Calculated properties

Crystal; Symmetry; Method; Bulk modulus B [GPa]
Tl3Rh2; I4/mcm, No. 140; r²SCAN; 92